DFT results

| crystal | case | functional | remark | result |
|---|---|---|---|---|
| dissociation of adsorbed SiH3N(CH3)2 to adsorbed SiH2N(CH3)2 and H on Sc/Si-terminated ScSi(010) (unit cell with c < a < b) | - | optB88-vdW//rev-vdW-DF2 | not checked against measurements | reaction energy at infinite separation of the adsorbed species -0.26 eV |
| reaction NH* + O* → OH* + N* on Co/Si-terminated CoSi2(110) | - | r2SCAN+rVV10//rev-vdW-DF2 | not checked against measurements | reaction energy at infinite separation of the adsorbed species 1.46 eV |
| the reaction Al(CH3)3* → Al(CH3)2* + CH3* on Al-terminated RuAl(100) precovered with 1.9 chd per nm² | 1.61 nm² cell, chd: 1,3-cyclohexadiene | RPBE//rev-vdW-DF2 | this method puts whole depositions too far uphill; the program warned about an electronic state | reaction energy at infinite separation of the adsorbed species 0.13 eV |
| Si(111), with one H on each top Si atom | etch step (*Si)SiBr3 + H(g) → *Si• + SiHBr3(g) (H• breaking the last Si-Si back bond), 1.15 nm² cell | rev-vdW-DF2//r2SCAN+rVV10 | not checked against measurements | E(separated products) − E(separated reactants) -0.79 eV; ΔE (separated reactants → adsorbed products) -1.16 eV; desorption energy of the gas-phase product 0.37 eV |
| the reaction CCHCO* → CHC* + CO* on Ir(100) | - | RPBE//rev-vdW-DF2 | not checked against measurements | reaction energy at infinite separation of the adsorbed species -1.32 eV |
| reaction AlH(Me-amd)* → AlH* + Me-amd* on Al-terminated Ni2Al3(10-11) | Me-amd: N,N'-dimethylacetamidinate | r2SCAN+rVV10//rev-vdW-DF2 | this method puts whole depositions too far uphill | reaction energy at infinite separation of the adsorbed species -0.15 eV |
| splitting of chemisorbed CH2NH into adsorbed CHNH and a hydrogen adatom on Al-terminated NiAl(100) | - | RPBE//rev-vdW-DF2 | not checked against measurements | reaction energy at infinite separation of the adsorbed species -0.18 eV |
| compacted amorphous SiO2 | reaction Si-O + HCl → Si-Cl + H-O of one molecule with one Si-O bond, at a typical Si–O–Si linkage of 137°, breaking bond 1.62 Å, target Si bonded to 4 O, leaving O to 2 Si | rev-vdW-DF2 on r2SCAN+rVV10 geometries | the same calculation in r2SCAN+rVV10 missed its lab check on reaction energies; the glass is a bond-switching model | energy change on reaction, starting from the free gas and the gas-free glass (negative when favoured) 1.95 eV |
| bare InP(110) | etch step *In + *PH2 + HF(g) → *In-F + PH3(g) (HF turning PH2 into PH3; once the site has reacted with 2 HF), 1.47 nm² cell | rev-vdW-DF2//r2SCAN+rVV10 | not checked against measurements; other bonds change too | ΔE_rxn (separated reactants → separated products, best site found) -0.03 eV |
| Ti(CH3)Cl3(a) + Al(a) → Ti(CH3)Cl2(a) + AlCl(a) on Al3Ti(110) (Al-terminated) | - | rev-vdW-DF2 | this method puts whole depositions too far uphill | reaction energy at infinite separation of the adsorbed species 0.11 eV |
| CaMgSi2O6 (amorphous) | reaction Si-O + NH3 → Si-NH2 + H-O of one molecule with one Si-O bond, at one typical 1.68 Å bond of the attacked SiO4 unit, leaving O shared by 2 Si and 1 Mg, its other bonds at 96° and 126° to this one | PBE0-D3(BJ) on r2SCAN+rVV10 geometries | the same calculation in r2SCAN+rVV10 missed its lab check on reaction energies; a learned potential made the glass; other bonds change too; the search is unsure in glasses with a metal; includes a lasting rearrangement of the glass | energy change on reaction, starting from the free gas and the gas-free glass (negative when favoured) 1.20 eV |
| *CH2N → *HCN + *H on the Si/Ti-terminated Ti5Si3(0001) facet | - | optB88-vdW//rev-vdW-DF2 | not checked against measurements; the program warned about an electronic state | reaction energy at infinite separation of the adsorbed species -1.59 eV |
| step NH3* + I* → NH2* + HI* on tetragonal MoSi2(110) terminated by Mo/Si | - | optB88-vdW//rev-vdW-DF2 | not checked against measurements | reaction energy at infinite separation of the adsorbed species 1.30 eV |
| the reaction CH3OH* → CH2OH* + H* on Mo(110) precovered with 2.3 acac per nm² | 1.75 nm² cell, acac: acetylacetonate | rev-vdW-DF2 | not checked against measurements; the layer has a lower arrangement that the search missed | reaction energy at infinite separation of the adsorbed species -0.12 eV |
| decomposition of H2O* to OH* + H* over Ru(10-15) in the presence of coadsorbed cyclopentadienyl (Cp) at 1.8 nm⁻² | A = 1.69 nm² | r2SCAN+rVV10//rev-vdW-DF2 | not checked against measurements | reaction energy at infinite separation of the adsorbed species -1.18 eV |
| the reaction NiCp(NO)* → Ni(Cp)* + NO* on Si-terminated NiSi2(111) precovered with 15.6 Si per nm² | 1.15 nm² cell | rev-vdW-DF2 | this method puts whole depositions too far uphill; the surface itself rearranges | reaction energy at infinite separation of the adsorbed species -0.16 eV |
| reaction Rh(hfac)(CO)* → Rh(hfac)* + CO* on Rh(100) | hfac: hexafluoroacetylacetonate | rev-vdW-DF2 | this method puts whole depositions too far uphill; a bond is so stretched that an adsorbate may be little more than its pieces | reaction energy at infinite separation of the adsorbed species 0.27 eV |
| splitting of chemisorbed SiHBr into adsorbed SiBr and a hydrogen adatom on Si-terminated Mo5Si3(110) | - | rev-vdW-DF2 | not checked against measurements | reaction energy at infinite separation of the adsorbed species -0.24 eV |
| Ge(110) covered by 1 ML F (one per top Ge atom) | etch step F(g) → F (on the site's own Ge), with the surface's Ge-Ge parted (the first reaction of F• near the Ge-Ge back bond of (*Ge)(*GeF)GeF2; once the site has reacted with 1 F2), cell area 1.36 nm² | HSE06-D3(BJ)//r2SCAN+rVV10 | not checked against measurements | reaction energy with the separated reactants as the zero of energy -3.04 eV |
| Ta3N5 (amorphous) | reaction Ta-N + H2 → Ta-H + H-N of one molecule with one Ta-N bond, one representative bond of length 2.15 Å between the attacked Ta (bound to 6 N) and the departing N (bound to 4 Ta, at 77°, 103° and 163° to the bond) | r2SCAN on r2SCAN+rVV10 geometries | the same calculation in r2SCAN+rVV10 missed its lab check on reaction energies; a learned potential made the glass; the search is unsure in glasses with a metal; the attacked bond doesn't fully break | energy change on reaction, starting from the free gas and the gas-free glass (negative when favoured) 0.80 eV |
| otherwise H-covered Si(001)-2×1 | reaction CH3* + H* → CH4(g) (recombinative desorption) at facing atoms of two dimer rows (Si-CH3 and Ge-H), 2.36 nm² cell | HSE06-D3(BJ)//r2SCAN+rVV10 | not checked against measurements | reaction energy to the separated products 1.87 eV; surface reaction energy before desorption of the gaseous product 1.70 eV; desorption energy of the gas-phase product 0.17 eV |
| Ta(110) with a terrace F density of 3.3 per nm² | etch step *TaF + *F → TaF2(g) (the Ta is an adatom, and takes F from the terrace), cell area 1.23 nm² | RPBE//r2SCAN+rVV10 | not checked against measurements; its electronic state is in doubt; the open-shell product is less sure | reaction energy including product desorption 3.64 eV |
| the reaction Al(CH3CH(CH2)CH3)3Cl* + Cu* → Al(CH3CH(CH2)CH3)2Cl* + Cu(CH3CH(CH2)CH3)* on Al/Cu-terminated η2-CuAl(001) (axes b < c < a) | - | r2SCAN+rVV10//rev-vdW-DF2 | this method puts whole depositions too far uphill | reaction energy at infinite separation of the adsorbed species -1.04 eV |
| elementary step Si3H8* → SiH3SiHSiH3* + H* on the F-precovered (5.1 per nm²) Si-terminated IrSi(011) surface, axes b < a < c | A = 1.57 nm² | r2SCAN+rVV10//rev-vdW-DF2 | not checked against measurements; an adsorbed state may be short-lived; it may split as it lands; a bond is so stretched that an adsorbate may be little more than its pieces | reaction energy at infinite separation of the adsorbed species -2.51 eV |
| Hf2Si2O5N2 (amorphous) | reaction Hf-N + HCl → Hf-Cl + H-N of one molecule with one Hf-N bond, cleavage of one 2.12 Å bond selected for a low-lying TS, attacked Hf coordinated to 3 O and 2 N, departing N to 1 Si and 2 Hf at 99° and 135° relative to the cleaved bond | rev-vdW-DF2 on r2SCAN+rVV10 geometries | the same calculation in r2SCAN+rVV10 missed its lab check on reaction energies; a learned potential made the glass; the search is unsure in glasses with a metal; the attacked bond doesn't fully break | energy change on reaction, starting from the free gas and the gas-free glass (negative when favoured) 0.14 eV |
| HfAl2O5 (amorphous) | reaction Hf-O + H2 → Hf-H + H-O of one molecule with one Hf-O bond, 3-bond average, typical sites | PBE0-D3(BJ) on r2SCAN+rVV10 geometries | the same calculation in r2SCAN+rVV10 missed its lab check on reaction energies; a learned potential made the glass; the search is unsure in glasses with a metal; at some sites the attacked bond doesn't fully break | energy change on reaction, starting from the free gas and the gas-free glass (negative when favoured) 1.73 eV |
| Al(CH3)I(ads) → AlI(ads) + CH3(ads) on Al-terminated ZrAl3-type ZrAl3(110) | - | optB88-vdW//rev-vdW-DF2 | this method puts whole depositions too far uphill | reaction energy at infinite separation of the adsorbed species 0.36 eV |
| the reaction HfH(cyclo[CCHCHCHCH])(NH)Cl* → Hf(cyclo[CCHCHCHCH])(NH)Cl* + H* on Hf/N-terminated HfN(100) | - | RPBE//rev-vdW-DF2 | this method puts whole depositions too far uphill | reaction energy at infinite separation of the adsorbed species -0.01 eV |
| β-Si3N4(0001) (NH2: 6.0 nm⁻², NH: 6.0 nm⁻²) | etch step (*N)2TiF2 + HCl(g) → (*N)TiClF2 + *NH (HCl breaking the Ti-N back bond; once the site has reacted with 1 HF; Ti in place of the reacting Si atom; the site also has a dative bond to *NH2), in-plane cell area of 1.50 nm² | HSE06-D3(BJ)//r2SCAN+rVV10 | not checked against measurements | product energy minus the sum of the isolated reactant energies -1.28 eV |
| bare (10-10) surface of wurtzite ZnO | ligand transfer O* + SOBr2 → O-SOBr* + Br*, which hands Br to a top Zn atom (originally bonded to 3 O), cell area 1.34 nm² | ωB97M-V//r2SCAN+rVV10 | not checked against measurements; other bonds change too | reaction energy with the separated reactants as the zero of energy -3.33 eV |
| hydrogen-terminated 4H-SiC(000-1) with one C-H bond per top-layer C atom | etch step (*Si)CH3 + H(g) → *Si• + CH4(g) (H• breaking the last C-Si back bond, from the C side; once the site has reacted with 2 H2), in-plane cell area of 0.98 nm² | rev-vdW-DF2//r2SCAN+rVV10 | not checked against measurements; may include the relief of strain in an etched pit; on the hexagonally stacked one of this polytype's two terraces | E(separated products) − E(separated reactants) -2.69 eV; ΔE (separated reactants → adsorbed products) -2.85 eV; desorption energy of the gas-phase product 0.15 eV |
| reaction vtms* → Si(CH3)2(CHCH2)* + CH3* on Al/Cu-terminated θ-CuAl2(101) | vtms: vinyltrimethylsilane, SiC5H12 | RPBE//rev-vdW-DF2 | not checked against measurements | reaction energy at infinite separation of the adsorbed species 0.37 eV |